First-principles data

SmSbTe (space group P4/nmm) (on the lattice of LaSbTe) was studied in WC (remark: doubtful), where its density of states within about 0.2 eV of the Fermi level equals 2.784 states/eV per atom.
Within DFT (PBEsol), FeIrPdNi (space group Pmmm, no. 47) is found to have a density of states within about 0.2 eV of the Fermi level of 0.992 states/eV per atom, a mean Fermi velocity of 3.106 10⁵ m/s, a spin polarisation near the Fermi level of -4.14 % and a largest spin moment on one atom of 3.035 μB.
Within DFT (PBE), Pt3Ni3GeSi2 (space group I-4m2, no. 119) (biaxially strained by +0.75% in the (001) plane) is found to have a density of states within about 0.2 eV of the Fermi level of 0.340 states/eV per atom, an energy relative to the unstrained cell of 1.275 meV/atom and a mean in-plane stress, positive in tension of 1.683 GPa.
Within DFT (PBEsol), W2CoPt (space group Pmm2, no. 25) (external pressure of 8 GPa) is found to have a density of states within about 0.2 eV of the Fermi level of 0.543 states/eV per atom and a mean Fermi velocity of 4.625 10⁵ m/s.